Calculations on CaPt7Sb2P2 (space group I4/mmm) with r²SCAN yield a mean net atomic charge of Ca from Bader analysis of 1.34 e, a mean net atomic charge of Pt from Bader analysis of -0.48 e, a mean net atomic charge of Sb from Bader analysis of 0.66 e and a mean net atomic charge of P from Bader analysis of 0.35 e.
Calculations on As2BaGa (space group No. 15) with r2SCAN+rVV10 yield a mean net atomic charge of Ba from Bader analysis of 1.32 e, a mean net atomic charge of Ga from Bader analysis of 0.64 e and a mean net atomic charge of As from Bader analysis of -0.98 e.
Calculations on Cl3KTi (space group No. 1) with r2SCAN+U+rVV10 yield a mean net atomic charge of K from Bader analysis of 0.88 e, a mean net atomic charge of Ti from Bader analysis of 1.51 e and a mean net atomic charge of Cl from Bader analysis of -0.80 e.
With r2SCAN+rVV10, we obtain for Cl6Fr5Tl (space group No. 12) a mean net atomic charge of Fr from Bader analysis of 0.86 e, a mean net atomic charge of Tl from Bader analysis of 0.73 e and a mean net atomic charge of Cl from Bader analysis of -0.84 e.
With r²SCAN, we obtain for Au4CaCu2 (space group No. 139) a mean net atomic charge of Ca from Bader analysis of 1.47 e, a mean net atomic charge of Cu from Bader analysis of 0.29 e and a mean net atomic charge of Au from Bader analysis of -0.51 e.
Calculations on AlCa2Zn2 (space group No. 71) with r²SCAN yield a mean net atomic charge of Ca from Bader analysis of 1.32 e, a mean net atomic charge of Zn from Bader analysis of -1.17 e and a mean net atomic charge of Al from Bader analysis of -0.30 e.
With r2SCAN+rVV10, we obtain for Ag2SnSe3 (space group Cmc21) a mean net atomic charge of Ag from Bader analysis of 0.33 e, a mean net atomic charge of Sn from Bader analysis of 1.25 e and a mean net atomic charge of Se from Bader analysis of -0.64 e.
Calculations on AuCsTe (space group No. 51) with r2SCAN+rVV10 yield a mean net atomic charge of Cs from Bader analysis of 0.78 e, a mean net atomic charge of Au from Bader analysis of -0.34 e and a mean net atomic charge of Te from Bader analysis of -0.44 e.